Simulation summary

| Crystal | Symmetry | System | Method | Remark | Result |
|---|---|---|---|---|---|
| Ti₅CoSb₂ | No. 140 | (100) facet | DFT (r2SCAN) | - | surface energy 1.19 J/m² |
| Ca₂CuGa₂P₃ | No. 187 | - | DFT (r2SCAN) | - | volume 20.1 Å³ per atom |
| YbCoGe₂ | No. 63 | - | DFT (r2SCAN) | - | density 8.94 g/cm³; energy above competing phases 13 meV/atom; cohesive energy 4.13 eV/atom; states at Fermi level 0.86 per eV per atom |
| RbClO4 | I41/amd | (001) surface | r2SCAN+rVV10 | - | semilocal ionisation energy 7.37 eV; semilocal electron affinity 0.92 eV |
| KYTe2 | R-3m | (10-14) surface | r2SCAN+rVV10 | - | ionization energy 4.80 eV |
| ScNi₃ | No. 194 | - | DFT (r2SCAN) | the magnetic order is undecided | magnetic moment 0.14 μB per atom |
| PrNb₂Al₂₀ | No. 227 | - | DFT (r2SCAN) | 4f moments left out | magnetic moment 0.00 μB per atom |
| CsLi₁₇Nb₁₈O₃₆ | No. 147 | - | DFT (r2SCAN) | - | density 5.62 g/cm³; energy above competing phases 24 meV/atom; cohesive energy 5.98 eV/atom |